Simulation summary

| Formula | System | Theory | Remark | Result |
|---|---|---|---|---|
| H-covered AlN(0001)-2×2 with N adatoms | reaction GaCl3(g) + H* → GaCl2* + HCl(g) (exchange with a surface group; the molecule's Cl atom bonds to the surface group's H atom, and the rest of the molecule stays on the surface) at a surface N adatom, 1.00 nm² cell | HSE06-D3(BJ)//r²SCAN+rVV10 | not checked against measurements | ΔE_ads before reaction (negative if bound) -2.03 eV; reaction energy from separated reactants to separated products 0.02 eV |
| Si0.5Ge0.5(100)-(2×1), with one Cl on each dimer atom | etch step (*Ge)2SiCl2 + H(g) → (*Ge)SiHCl2 + *Ge• (H• breaking the Si-Ge back bond, from the Si side; once the site has reacted with 1 Cl2), at a site with one Si that starts bonded to Cl at 2.03, Cl at 2.09, Ge at 2.37 and Ge at 2.43 Å, whose 2.43 Å bond breaks, 1.22 nm² cell | RPBE//r²SCAN+rVV10 | not checked against measurements; includes the strain of a crowded layer; one random arrangement of the alloy | energy of adsorption before reaction (negative = favourable) 0.09 eV; product energy minus the sum of the isolated reactant energies -1.53 eV; reaction energy from separated reactants to product at the most favorable site found -2.24 eV |
| germanium (100)-(2×1) with a single iodine on each dimer atom | etch step (*Ge)2(*GeI)GeI + H2O(g) → (*Ge)2GeI(OH) + *GeHI (H2O breaking the Ge-Ge dimer bond), periodic surface cell, 1.28 nm² in area | r²SCAN+rVV10 | not checked against measurements | adsorption energy of the reactant in the initial state, negative when bound -0.21 eV; reaction energy with the separated reactants as the zero of energy 1.09 eV |
| hydroxylated monoclinic HfO2(-111), with 2.3 terminal OH and 2.3 bridging OH per nm² | reaction Cr(CO)6 → Cr(CO)5* + CO (neutral ligand's displacement), 1.31 nm² cell | ωB97M-V//r²SCAN+rVV10 | not checked against measurements; a more strongly bound state lies off this path | ΔE_ads before reaction (negative if bound) -0.94 eV |
| α-cristobalite SiO2(101) at a hydroxyl coverage of 4.9 nm⁻² (one OH per silanol Si) | reaction Zn-O-H* + Zr(NMe2)4 → Zn-O-Zr(NMe2)3* + HNMe2 (next cycle's ligand exchange; following O-H* + ZnMe2 → O-ZnMe* + CH4 and then O-ZnMe* + H2O → O-Zn(OH)* + CH4; the grafted Zn is bonded to one O and one OH of the surface), simulation box cross-sectional area: 1.63 nm2 | RPBE//r²SCAN+rVV10 | not checked against measurements | pre-reaction adsorption energy (negative = energetically favorable) 0.00 eV; reaction energy from separated reactants to separated products -0.97 eV; reaction energy from isolated reactants to adsorbed products (before desorption) -1.23 eV; volatile by-product desorption energy 0.26 eV |
| SrF2(111) | ligand transfer F* + Sn(acac)2 → acac* + SnF(acac), which hands acac to a top Sr atom (originally bonded to 7 F), 1.29 nm² cell | ωB97M-V//r²SCAN+rVV10 | not checked against measurements | adsorption energy of the reactant in the initial state, negative when bound -1.21 eV; reaction energy from the separated reactants to the separated products 0.18 eV |
| hydroxylated wurtzite-structure ZnO(10-10) slab with 3.0 on-top OH, 3.0 bridging OH and 3.0 H2O per nm² | reaction O-H* + SiH2Cl2 → O-SiH2Cl* + HCl (first ligand exchange), slab model with a 1.34 nm² lateral cell | rev-vdW-DF2//r²SCAN+rVV10 | not checked against measurements | ΔE_ads before reaction (negative if bound) -0.80 eV; reaction energy from separated reactants to separated products -0.32 eV; reaction energy at the most stable site found, from separated reactants to separated products -0.37 eV; reaction energy from separated reactants to adsorbed products, before desorption -0.55 eV; energy of desorption of the gaseous product 0.23 eV |
| 2×1-reconstructed 3C-SiC(001) surface, otherwise fully H-terminated | reaction N2(g) → N2* (addition to dangling bonds; one N atom bonds to each site) at the two atoms of one dimer (bare Si and bare Si), slab model with a 1.52 nm² lateral cell | HSE06-D3(BJ)//r²SCAN+rVV10 | not checked against measurements; one of the step's bonds has already formed | ΔE_ads before reaction (negative if bound) -0.23 eV |